Simulation summary

Formula  Space group  Method  Remark  ΘD (elastic) [K]
CaLaCoGa  F-43m  DFT (PBEsol)  not the ground state  215.7
Nb2WSi6 (niobium tungsten silicide)  #21  DFT (PBEsol)  -  639.0
RbIBr2  #166  DFT (PBEsol)  -  100.5
InGa5Sb6 (indium gallium antimonide)  #25  PET-OMat-S (machine-learned potential)  -  229.7